r²SCAN+rVV10 run on Al2O3(0001) (α phase, bare surface), etch step Cl2(g) → Cl (on 1 Al) + Cl (on 1 O), with the surface's O-Al formed (Cl2 breaking its Cl-Cl bond), 1.37 nm^2 surface supercell finished: ZPE correction to the activation energy from the adsorbed state = -0.01 eV, zero-point contribution to the energy of the transition state above the separated reactants = 0.01 eV, zero-point energy contribution to the adsorption energy prior to reaction = 0.02 eV, ZPE correction to the reaction energy (separated reactants → product) = 0.03 eV